alpha-Tb₂S₃ by DFT-r2SCAN → rms atomic displacement of terbium per Cartesian direction at 298 K 0.079 angstrom, rms atomic displacement of sulfur per Cartesian direction at 298 K 0.082 angstrom
MgFeSn₂O₆ [P1] by r2SCAN+U → rms atomic displacement of magnesium per Cartesian direction at 298 K 0.076 angstrom, rms atomic displacement of iron per Cartesian direction at 298 K 0.074 angstrom, rms atomic displacement of tin per Cartesian direction at 298 K 0.060 angstrom, rms atomic displacement of oxygen per Cartesian direction at 298 K 0.074 angstrom